{"compound": "Sc5TiZn4", "space_group": "P4/mmm", "method": "r²SCAN", "theoretical bandgap [eV]": 0.00}
{"compound": "PuAgCaCl₆", "space_group": "P3̄1c", "method": "r2SCAN+rVV10", "theoretical bandgap [eV]": 1.11}
{"compound": "PuUCl₆", "space_group": "R3̄", "method": "r2SCAN+U", "theoretical bandgap [eV]": 0.47}
{"compound": "C₁₂H₁₆FNO₄", "space_group": "P1̄", "method": "HSE06", "theoretical bandgap [eV]": 4.71}
{"compound": "Sn₂Pd₄La", "space_group": "I4/mcm", "method": "r²SCAN", "theoretical bandgap [eV]": 0.00}
{"compound": "ST12 Ge", "method": "HSE06", "theoretical bandgap [eV]": 0.94}
{"compound": "Al₄Au₃Ba", "space_group": "P4/mmm", "method": "r²SCAN", "theoretical bandgap [eV]": 0.00}
{"compound": "Ca₃SiN", "space_group": "Pm3̄m", "method": "r²SCAN", "theoretical bandgap [eV]": 0.00}
{"compound": "Cu2InAlSe2S2", "space_group": "C2", "method": "HSE06", "theoretical bandgap [eV]": 1.74}
{"compound": "NpK₂I₆", "space_group": "R3̄", "method": "HSE06", "theoretical bandgap [eV]": 2.38}
{"compound": "Au₂Sr", "space_group": "Imma", "method": "HSE06", "theoretical bandgap [eV]": 0.00}
{"compound": "GaZn₂AsO₆", "space_group": "C2/c", "method": "r²SCAN", "theoretical bandgap [eV]": 2.67}
{"compound": "InPdTi", "space_group": "Cmcm", "method": "r²SCAN", "theoretical bandgap [eV]": 0.00}
{"compound": "Ra2CaOsO6", "space_group": "Fm-3m", "method": "HSE06", "theoretical bandgap [eV]": 1.07}
{"compound": "AlInSb₂", "space_group": "P4̄m2", "method": "HSE06", "theoretical bandgap [eV]": 1.27}
{"compound": "AmRbCs₂F₆", "space_group": "R3̄m", "method": "HSE06", "theoretical bandgap [eV]": 3.73}
{"compound": "NiMgSc₃", "space_group": "P2₁/m", "method": "r²SCAN", "theoretical bandgap [eV]": 0.00}
{"compound": "In₄Au₉", "space_group": "P4̄3m", "method": "r²SCAN", "theoretical bandgap [eV]": 0.00}
{"compound": "Sr3Ca2Bi3", "space_group": "P63/mcm", "method": "HSE06", "theoretical bandgap [eV]": 0.00}
{"compound": "C₁₀H₂₈Cl₄N₄O₄", "space_group": "P1̄", "method": "HSE06", "theoretical bandgap [eV]": 7.01}
{"compound": "BaMg2Ag3", "space_group": "Cmcm", "method": "r²SCAN", "theoretical bandgap [eV]": 0.00}
{"compound": "ScCuPbSe₃", "space_group": "Cmcm", "method": "HSE06", "theoretical bandgap [eV]": 1.54}
{"compound": "Rb₄Sb₂S₅", "space_group": "Cm", "method": "HSE06", "theoretical bandgap [eV]": 3.01}
{"compound": "TiGaMgO₄", "space_group": "P4₁22", "method": "r2SCAN+U", "theoretical bandgap [eV]": 1.58}